DFT results

a free-standing (001) film of 5 cation layers cut from antipolar orthorhombic (Pbca) ZrO2, indexed on a 10.1 × 5.3 × 5.1 Å cell, bare by r2SCAN on r2SCAN+rVV10 geometries (remark: not checked against measurements) → surface energy (mean of both faces) 1.8 J/m2, energy relative to the bulk monoclinic (P21/c) phase 629.7 meV per cation, energy of the crystal that it was cut from relative to the bulk monoclinic (P21/c) phase 39.8 meV per cation, magnitude of the difference between its faces' vacuum levels 0.00 eV